First-principles data

triclinic C$_{6}$H$_{10}$N$_{4}$O (space group P-1) / r²SCAN+rVV10 / electron mass (at 28° from the normal to the bc plane): 4.6 m_e / electron mass (at 13° from [011]): 12 m_e / electron mass (at 21° from the normal to the ab plane): 30 m_e